Calculated properties

Compound & Space group & System & Theory & Remark & Result \\
\hline
SnGeSb4Te8 & C2/m & - & LDA & - & electronic DOS in a window of about ±0.4 eV centered on the Fermi energy 0.432 states/eV per atom \\
WTiV2Se8 & C2/m & - & r2SCAN+rVV10 & - & electronic DOS in a window of about ±0.4 eV centered on the Fermi energy 0.440 states/eV per atom; spin polarisation in the vicinity of the Fermi level 60.68 %; maximum local spin moment 1.768 Bohr magnetons \\
TiSnSe4 & Imma & - & PBE & - & electronic DOS in a window of about ±0.4 eV centered on the Fermi energy 0.350 states/eV per atom \\
CoFe4 & P-1 & lattice parameters set to CoCu4 values & PBEsol & doubtful & electronic DOS in a window of about ±0.4 eV centered on the Fermi energy 1.683 states/eV per atom; spin polarisation in the vicinity of the Fermi level 6.27 %; maximum local spin moment 1.971 Bohr magnetons \\
Ti5Ge3 & P63/mcm & +3% axial strain in the [0001] direction & PBEsol & - & electronic DOS in a window of about ±0.4 eV centered on the Fermi energy 0.791 states/eV per atom; strain energy per atom 10.55 meV atom⁻¹; uniaxial stress (tension positive) 6.986 GPa \\
VMo3C2 & Pc & biaxially strained by +2% in the (001) plane & LDA & - & electronic DOS in a window of about ±0.4 eV centered on the Fermi energy 0.592 states/eV per atom \\
TiVO4 & Pmn21 & - & PBE & - & electronic DOS in a window of about ±0.4 eV centered on the Fermi energy 0.343 states/eV per atom; spin polarisation in the vicinity of the Fermi level 94.54 %; maximum local spin moment 0.998 Bohr magnetons \\
WSiC2 & Pm & - & r2SCAN & - & electronic DOS in a window of about ±0.4 eV centered on the Fermi energy 0.321 states/eV per atom \\
CoZnO2 & P3m1 & antiferromagnetic order between adjacent (0001) planes & PBE & doubtful & electronic DOS in a window of about ±0.4 eV centered on the Fermi energy 0.372 states/eV per atom \\
ZrFe6Ge6 & P6/mmm & nonmagnetic calculation & PBEsol & doubtful & electronic DOS in a window of about ±0.4 eV centered on the Fermi energy 1.433 states/eV per atom \\
Ti2NbVO8 & Immm & biaxially strained by -2.4% in the (010) plane & PBE+rVV10L & - & electronic DOS in a window of about ±0.4 eV centered on the Fermi energy 0.353 states/eV per atom; spin polarisation in the vicinity of the Fermi level 70.39 %; maximum local spin moment 1.431 Bohr magnetons \\
HfPt3S7Se & P3m1 & at 4.5 gigapascals & LDA & - & electronic DOS in a window of about ±0.4 eV centered on the Fermi energy 0.150 states/eV per atom \\
ReMo3S8 & Imm2 & - & optB88-vdW & - & electronic DOS in a window of about ±0.4 eV centered on the Fermi energy 0.258 states/eV per atom \\
LaFe4P12 & Im-3 & biaxially strained by -0.5% in the (001) plane & vdW-DF2 & doubtful & electronic DOS in a window of about ±0.4 eV centered on the Fermi energy 0.291 states/eV per atom \\
TaW2MoSe8 & Pmm2 & -1% biaxial strain in the (010) plane & LDA & doubtful & electronic DOS in a window of about ±0.4 eV centered on the Fermi energy 0.269 states/eV per atom \\
Ru3NiSi8 & Cmmm & - & PW91 & - & electronic DOS in a window of about ±0.4 eV centered on the Fermi energy 0.482 states/eV per atom \\
HfZrRe2Si2 & Pm & - & optB86b-vdW & - & electronic DOS in a window of about ±0.4 eV centered on the Fermi energy 0.258 states/eV per atom; energy per atom referenced to the Amm2 atomic arrangement -0.303 meV atom⁻¹ \\
CoNiCuAl3 & Pm & -2.25% biaxial strain in the (010) plane & PBE & - & electronic DOS in a window of about ±0.4 eV centered on the Fermi energy 0.376 states/eV per atom; spin polarisation in the vicinity of the Fermi level -7.76 %; maximum local spin moment 0.633 Bohr magnetons \\
Li3Ni3AgO8 & R-3m & - & PBE & - & electronic DOS in a window of about ±0.4 eV centered on the Fermi energy 0.496 states/eV per atom; spin polarisation in the vicinity of the Fermi level 49.21 %; maximum local spin moment 0.606 Bohr magnetons \\
ordered Hf0.25Ti0.75Si2 & Pmm2 & - & PBEsol & - & electronic DOS in a window of about ±0.4 eV centered on the Fermi energy 0.270 states/eV per atom \\
Co3NiSi8 & R-3m & -3% uniaxial strain along [1-100], other dimensions held & PBE & - & electronic DOS in a window of about ±0.4 eV centered on the Fermi energy 0.263 states/eV per atom; strain energy per atom 11.05 meV atom⁻¹; uniaxial stress (tension positive) -9.271 GPa \\
W3MoGe2Si6 & C2/m & biaxially strained by -3% in the (100) plane & PBE & - & electronic DOS in a window of about ±0.4 eV centered on the Fermi energy 0.169 states/eV per atom; strain energy per atom 42.01 meV atom⁻¹; average in-plane stress (tensile positive) -16.75 GPa \\
OsRh3B8 & Amm2 & -2.4% biaxial strain in the (001) plane & LDA & - & electronic DOS in a window of about ±0.4 eV centered on the Fermi energy 0.423 states/eV per atom; strain energy per atom 20.18 meV atom⁻¹; average in-plane stress (tensile positive) -15.80 GPa \\
HfTi7N8 & P2/m & - & r2SCAN & - & electronic DOS in a window of about ±0.4 eV centered on the Fermi energy 0.406 states/eV per atom \\
AlSb2PTe5 & P-3m1 & P-3m1-type order, 33% pairs of dissimilar atoms & r2SCAN+rVV10 & - & electronic DOS in a window of about ±0.4 eV centered on the Fermi energy 0.366 states/eV per atom \\
AuAlS2 & P4/mmm & - & r2SCAN+rVV10 & - & electronic DOS in a window of about ±0.4 eV centered on the Fermi energy 0.301 states/eV per atom \\
Ti3AlGe2 & P63/mmc & - & optB88-vdW & - & electronic DOS in a window of about ±0.4 eV centered on the Fermi energy 0.586 states/eV per atom \\
FeRu & R-3m & - & LDA & not the ground state & electronic DOS in a window of about ±0.4 eV centered on the Fermi energy 1.407 states/eV per atom; maximum local spin moment 0.000 Bohr magnetons \\
Ta3AlC2 & P63/mmc & - & PBE & - & electronic DOS in a window of about ±0.4 eV centered on the Fermi energy 0.191 states/eV per atom \\
HfZr4TiN6 & Cm & - & optB88-vdW & - & electronic DOS in a window of about ±0.4 eV centered on the Fermi energy 0.307 states/eV per atom \\
Cu6SbAsSe8 & Amm2 & +0.75% biaxial strain in the (001) plane & LDA & - & electronic DOS in a window of about ±0.4 eV centered on the Fermi energy 0.393 states/eV per atom \\
MgHgSe10 & C2/m & - & SCAN & - & electronic DOS in a window of about ±0.4 eV centered on the Fermi energy 0.198 states/eV per atom \\